DFT results

| compound | space group | system | functional | result |
|---|---|---|---|---|
| Ag2PbZrS4 | C2/m | - | GGA-PBEsol | theoretical density 6.042 g/cm³; average nearest-neighbor distance 2.627 Å; lattice constant a 13.61 Å; lattice parameter b 3.743 Å; lattice parameter c 7.251 Å; conventional unit cell angle β 107.0 deg |
| Bi1 K1 O6 Sn2 | Amm2 | - | HSE06 | calculated lowest direct band-gap energy E_dir 3.371 eV |
| Bi1 O3 Sc1 | Cc | - | LDA | calculated lowest direct band-gap energy E_dir 2.625 eV |
| zinc metastannate | R3m | (0001) in-plane biaxial strain of +1.2% | LDA | average volume per atom 11.4 Å^3/atom |